At the LDA level, Cd2 S2 Se3 Zn3 in R3m, no. 160 (+2% (11-20) biaxial strain) shows a calculated VBM–CBM gap of 0.45 eV.

According to AM05, Ba1 Bi2 Cu2 in P4/nmm, no. 129 has a calculated VBM–CBM gap of 0.00 eV.